| Compound | Symmetry | Case | Method | Result |
|---|---|---|---|---|
| Ca3Al | Fm-3m | - | revTPSS | average DOS within approximately ±0.2 eV of the Fermi level 0.716 states/eV per atom; average Fermi velocity 3.981 10⁵ m/s |
| hexagonal WReS$_2$Se$_2$ | P-6m2 | +1.6% biaxial strain in the (11-20) plane, other dimensions held | rev-vdW-DF2 | average DOS within approximately ±0.2 eV of the Fermi level 0.395 states/eV per atom |